Calculations on cubic NaSrZnBi (F-43m) (at the lattice parameters of NaSrHgBi) with HSEsol yield a calculated min. direct gap of 0.396 eV.